Relaxed structures from a DFT study of gaseous La(vinyl)3; name: trivinyllanthanum

They can include metastable forms and fragments. An ion may have rearranged or come apart. Learned potentials proposed many of the starting structures.

The neutral form of La(vinyl)3 (6 C, 9 H and 1 La atoms, singlet), relaxed in ωB97X-D3(BJ):
16
pbc="F F F"
La 0.241 -0.228 0.009
C -1.612 -2.22 -0.821
C -1.882 -1.477 0.263
H -0.686 -2.063 -1.44
H -2.212 -3.035 -1.25
H -2.82 -1.713 0.781
C 1.158 0.657 2.51
C 1.797 -0.367 1.92
H 0.317 1.213 2.019
H 1.366 1.093 3.498
H 2.619 -0.807 2.503
C 0.466 1.484 -2.255
C 0.06 1.986 -1.08
H 0.671 0.387 -2.398
H 0.64 2.021 -3.198
H -0.122 3.069 -1.061

The cation of La(vinyl)3 (6 C, 9 H and 1 La atoms, charge +1, doublet), relaxed in ωB97X-D3(BJ):
16
pbc="F F F"
La 1.136 -0.867 -0.218
C -1.267 -1.656 -1.107
C -1.526 -0.477 -0.403
H -0.874 -1.619 -2.135
H -1.776 -2.583 -0.829
H -2.141 -0.546 0.501
C 1.693 0.711 1.952
C 1.413 -0.587 2.126
H 1.704 1.195 0.935
H 1.92 1.46 2.721
H 1.404 -0.99 3.145
C -0.015 1.067 -1.686
C -0.936 0.796 -0.67
H 0.04 0.427 -2.578
H 0.374 2.081 -1.809
H -1.149 1.589 0.055

The anion of La(vinyl)3 (6 C, 9 H and 1 La atoms, charge -1, doublet), relaxed in ωB97X-D3(BJ):
16
pbc="F F F"
La 0.624 -0.438 -0.093
C -1.566 -2.185 -0.903
C -1.657 -1.451 0.219
H -0.659 -2.163 -1.558
H -2.318 -2.885 -1.305
H -2.594 -1.567 0.788
C 1.139 0.702 2.531
C 1.768 -0.429 2.156
H 0.437 1.244 1.856
H 1.236 1.218 3.502
H 2.444 -0.857 2.914
C 0.24 1.47 -2.33
C 0.261 1.869 -1.045
H 0.345 0.398 -2.62
H 0.14 2.116 -3.22
H 0.16 2.956 -0.893
